Calculated properties

compound & symmetry & case & functional & remark & result \\
\hline
cubic Y₂O₃ & Ia3̄ & Ba_{Y} center, 8a site, CN = 6 (O), d_avg = 2.28 Å & r2SCAN & - & no. of unpaired e⁻ (charge 0) 1; no. of unpaired e⁻ (charge -1) 0.0 \\
amorphous TiO2 with 4.1 OH per nm² & - & (cyclopentadienyl)tris(dimethylamido)hafnium adsorbed, 1.46 nm² cell, gas at 10 Pa & transition-state theory on HSE06-D3(BJ)//r²SCAN+rVV10 & not checked against measurements; one patch of a glass that a learned potential made; the adsorbed molecule has a nearly broken bond & log10 of the fractional coverage of physisorbed or chemisorbed intact molecules in equilibrium with the gas at 250 °C, not counting reactions -0.6 \\
gas-phase reaction AsH2(tBu) + H2O → AsH2(OH) + isobutane & - & - & CCSD(T)//PBE0-D3(BJ) & not checked against measurements & reaction enthalpy at 298 K 15.4 kJ mol⁻¹ \\
e + WHF₃ → H + WF₃+ + 2e (dissociative ionization, gas phase) & - & - & r²SCAN-D4//ωB97X-D3(BJ) & not checked against measurements; a ground state's spin is unsure & thermodynamic threshold energy at 0 K 11.13 eV \\
bixbyite In₂O₃ & Ia3̄ & Nᵢ center, charge +1, spin 1, about C1 symmetry, nucleus: In with 5 O at 2.08 to 2.20 Å and 1 N at 2.25 Å, 2.25 Å from the atom with the most spin & r²SCAN on HSE06 geometries & - & e²Qq/h of ¹¹⁵In 153 MHz; N↑ − N↓ in the atom's Voronoi cell 0.023 electrons \\
Mo(321) with adsorbed CH₃CH & - & - & optB88-vdW//rev-vdW-DF2 & the same calculation in rev-vdW-DF2 missed its lab check & ΔE_f [CH₄(g)/H₂(g) reference] 0.98 eV \\
gas-phase reaction ScFCl2 → ScCl2 + F & - & - & ωB97M-V//PBE0-D3(BJ) & not checked against measurements & bond dissociation energy at 298 K (as an enthalpy) 642.4 kJ mol⁻¹; Δ_rG (298 K, 1 bar) 604 kJ mol⁻¹; Δ_rG (500 K, 1 bar) 577 kJ mol⁻¹; Δ_rG (700 K, 1 bar) 550 kJ mol⁻¹ \\
CH₃CHC(ads) → CH₂CHC(ads) + H(ads) on Al-terminated θ-phase CuAl₂(001) & - & - & rev-vdW-DF2 & this method missed its lab check & reaction barrier measured from the adsorbed reactant 1.01 eV \\
TiSi2 & Fddd & Ag migration by the interstitial mechanism, axes a < b < c & PBEsol on r²SCAN geometries & not checked against measurements & activation energy for migration in the [110] direction 0.51 eV; migration barrier in all three dimensions 0.67 eV; transition-state solution energy of Ag, highest saddle, vs. elemental bulk Ag 4.78 eV \\
ZrHfO₄ & Cmmm & Asᵢ center & DD-RSH-CAM & a lower state may be missing; the guest may have taken a host atom's site; this method missed its lab check & trap level E_t − E_v (3+/1−) 4.42 eV; trap depth E_c − E_t (3+/1−) 2.03 eV \\
rutile-structured TiO₂ with 2 indium substituted for titanium and 1 missing oxygen atom per 8 formula units & - & Imm2 symmetry, lowest in energy of the configurations tested, relaxed at zero stress, axes as in ideal rutile (a ≤ b) & PBEsol on r²SCAN+rVV10 geometries & this method missed its lab check & ε_∞ along a 5.66; b-axis optical permittivity 5.66; high-frequency relative permittivity parallel to the c axis 6.30 \\
IrCl₂(OH) → IrCl(OH) + Cl (gas phase) & - & - & CCSD(T)//ωB97X-D3(BJ) & not checked against measurements; a ground state's spin is unsure & bond dissociation energy (BDE) at 0 K 2.70 eV \\